Computed values

| crystal | symmetry | case | method | result | lab value |
|---|---|---|---|---|---|
| Ho₄CSe₃ | #65 | - | isotropic Eliashberg theory in r2SCAN | superconducting temperature by isotropic Eliashberg theory 0.1 K | - |
| Sr₄IrO₆(101̄0) | #167 | - | DFT (r2SCAN) | surface energy 1.11 J/m² | - |
| SiC(221) | #223 | - | DFT (r2SCAN) | surface energy 1.64 J/m² | SiC (hexagonal, P63mc): mean surface energy 3 J/m² |
| K₁₀Zn₄Ge₄Se₃S₁₄ | #44 | - | hybrid DFT (HSE06) | formation energy -1.05 eV per atom | - |
| Y5SiS4 | I4/m | (001) surface | DFT (r2SCAN) | work function 2.56 eV | - |
| RaCu2O4 | P4/mnc | - | r2SCAN+U | lattice thermal conductivity along a at 300 K by the Boltzmann equation in r2SCAN+U 3.17 W/(m K); lattice thermal conductivity along b at 300 K by the Boltzmann equation in r2SCAN+U 3.17 W/(m K); lattice thermal conductivity along c at 300 K by the Boltzmann equation in r2SCAN+U 34.24 W/(m K); lattice thermal conductivity in its best direction at 300 K by the Boltzmann equation in r2SCAN+U 34.24 W/(m K); free path beyond which half of the heat is carried at 300 K by the Boltzmann equation in r2SCAN+U 28.1 nm; mean lattice thermal conductivity with one isotope of each element at 300 K by the Boltzmann equation in r2SCAN+U 13.89 W/(m K) | - |
| NdTiTaO6 | Pna21 | - | DFT (r2SCAN) | density 7.05 g/cm³; energy above competing phases -17 meV/atom | - |
| bcc Nb | - | - | DFT (r2SCAN) | spread of the superconducting gap over the Fermi surface in r2SCAN, with any correction for spin-orbit coupling 22 %; London penetration depth without defects in r2SCAN, with any correction for spin-orbit coupling 34 nm; coherence length without defects in r2SCAN, with any correction for spin-orbit coupling 16 nm; product of λ and the phonons' mean square energy in r2SCAN, with any correction for spin-orbit coupling 368 meV²; logarithmic mean energy of the phonons that couple in r2SCAN, with any correction for spin-orbit coupling 11.0 meV; thermodynamic critical field at 0 K 397 mT | - |
| ZrTaC₂ | #166 | - | r2SCAN, with independent particles | film's extinction coefficient k at 248 nm 2.42; film's refractive index n at 248 nm 2.79 | - |
| ZnAl₄P₄S | #160 | - | hybrid DFT (HSE06) | magnetic moment 0.00 μB per atom | - |
| BaAlGe3 | I4mm | - | DFT (PBEsol) | magnetic moment 0.00 μB per atom | - |
| Sc₈Hf₃TaN₁₂ | #5 | - | DFT (r2SCAN) | volume 11.3 Å³ per atom | - |
| V₃MoO₆ | #146 | - | r2SCAN+U | shear modulus 62 GPa; Young's modulus 170 GPa | - |
| Nb₂O₃F₃ | #166 | - | r2SCAN+rVV10 | magnetic moment 0.00 μB per atom | - |
| Si₁₁As₄(001) | #12 | - | DFT (r2SCAN) | surface energy 0.84 J/m² | - |
| Cs₂Zn₃Se₄ | #72 | temperature: 900, bands: hse06, carriers: electrons, doping: 19 | AMSET without the carriers' screening of phonons (r2SCAN's bands fitted to HSE06's, with spin-orbit coupling) | mobility of electrons at 900 K by AMSET 20 cm²/(V s); mobility of electrons at 900 K by AMSET along the second-best axis 20 cm²/(V s); share of polar phonons in the pure crystal's scattering of electrons at 900 K 97 %; rate at which polar phonons scatter electrons in the pure crystal at 900 K 346.6 per ps; mobility with 10¹⁹ electrons per cm³ at 900 K by AMSET 19 cm²/(V s); conductivity with 10¹⁹ electrons per cm³ at 900 K by AMSET 31 S/cm | - |